DFT results

r2SCAN with spin–orbit coupling predicts that AlTi4N3 (P63/mmc) (remark: The undoped crystal's own electrons and holes change the coefficient by 10 μV/K or more up to 10²¹ per cm³ at 300 K, up to 10²¹ at 600 K and up to 10²¹ at 900 K, and the second set's often at heavier doping and lower temperature too. Those values, of which some even have their sign reversed, hang on the overlap, and on giving electrons and holes the same relaxation time. r2SCAN can close a real gap. HSE06 gives these bands no gap) has a S_a (undoped, 300 K) of -14 μV K⁻¹, a S_a (undoped, 600 K) of -45 μV K⁻¹ and a S_a (undoped, 900 K) of -57 μV K⁻¹.
DFT (r2SCAN) gives PrSbO4 (P21/c) a constant-volume specific heat (Cv, 298 K) of 0.351 J g⁻¹ K⁻¹.